{"compound": "gaseous SnPhCl3⁻", "system": "doublet, anion of: trichloro(phenyl)tin", "method": "ωB97X-D3(BJ)", "Hirshfeld charge on the Sn atom [e]": 0.35, "Hirshfeld charge on the phenyl ligand [e]": -0.30, "least positive Hirshfeld charge on one Cl atom [e]": -0.37, "most positive Hirshfeld charge on one Cl atom [e]": -0.31, "Hirshfeld spin population on the Sn atom": 0.50, "Hirshfeld spin population on the phenyl ligand": 0.09}
{"compound": "amorphous Ga-Zn oxide (Ga:Zn = 2:1)", "system": "Zn atom (neighbours O at 1.82 and 1.92 Å; H at 1.58 Å; nearest metal Zn at 2.78 Å; 1.58 Å from the defect) at interstitial H (charge -1; as H on metal; nearest metals Zn at 1.6 Å, Zn at 1.7 Å, Zn at 2.4 Å, Zn at 2.8 Å and Ga at 3.5 Å)", "method": "LAK on r²SCAN geometries", "remark": "such values missed their lab check; a learned potential made the glass; usually not the lowest form at this charge; includes a lasting rearrangement of the glass", "quadrupole coupling C_Q of ⁶⁷Zn [MHz]": 57.5, "field-gradient asymmetry η": 0.41}
{"compound": "NiPdGe", "space_group": "P4/nmm", "system": "r2SCAN-relaxed structure", "method": "LAK", "mean Fermi velocity [×10⁵ m/s]": 6.49}
{"compound": "gaseous Hf(C16H20)(BH4)2 (C16H20 has SMILES CC(C)(c1ccc[cH-]1)C(C)(C)c1ccc[cH-]1)", "system": "from the crystal with space group P-1, 2 formula units per primitive cell, hypothetical packing copied from the Zr analogue", "method": "rev-vdW-DF2", "dipole moment [D]": 6.56, "mean Hf-C bond length [Å]": 2.496, "mean Hf-B bond length [Å]": 2.535}